## sapphire (aluminum(III) oxide), F_O-Cl_O associate, charge -1, spin 1/2, about C1 symmetry, nucleus: O with 4 Al at 1.83 to 2.14 Å, 3.34 Å from the atom with the most spin
r2SCAN on HSE06 geometries results
remark: this charge is never the stable one
¹⁷O quadrupolar coupling constant C_Q: 2.89 MHz
∫(ρ↑ − ρ↓) dV over the atom's Voronoi cell: 0.034 electrons

## hydroxylated monoclinic ZrO2(-111), with 4.5 bridging OH per nm², reaction O-H* + AlEt3 → O-AlEt2* + C2H6 (first ligand exchange), 1.33 nm² cell
RPBE//r2SCAN+rVV10 results
remark: r2SCAN+rVV10 missed its lab check on barriers
intrinsic activation energy (adsorbed state to transition state): 0.80 eV
energy of the transition state with respect to the infinitely separated reactants: 0.40 eV
reverse barrier from the adsorbed products: 2.37 eV

## the reaction Ir(cod)(Cp)* → Ir(cyclo[CCHCHCHCH])(cod)* + H* on Ir(211) precovered with 7.7 NH per nm², 1.82 nm² cell, cod: 1,5-cyclooctadiene
r2SCAN+rVV10//rev-vdW-DF2 results
remark: the same calculation in rev-vdW-DF2 missed its lab check on clean surfaces' barriers; any barrier to entering the layer is left out
TS energy vs. gas-phase reactant: -0.56 eV

## the reaction SiH2OCH3* → CH3O* + SiH2* on Si-terminated HfSi(210) (axes b < c < a)
optB88-vdW//rev-vdW-DF2 results
remark: the same calculation in rev-vdW-DF2 missed its lab check
E_TS − E_IS, with the adsorbed reactant as initial state: 0.50 eV